{"formula": "Cu substituting for Co at the coincidence interface of Si-terminated CoSi2(111) with Ta-terminated WC-type TaN(0001)", "case": "most stable site, one solute atom per 0.86 nm², matched at 7:12 surface cells, rotated by 10.9°, TaN strained by -2.2% and -2.2%", "xc": "DFT (r2SCAN)", "remark": "an idealized interface, with no sites tried inside the TaN", "r_min(Cu–Si) measured from the solute [Å]": 2.32, "r_min(Cu–Ta) measured from the solute [Å]": 2.79, "Bader charge on the Cu solute atom [e]": -0.48, "atomic volume of the Cu solute (Voronoi) [Å3]": 13.4}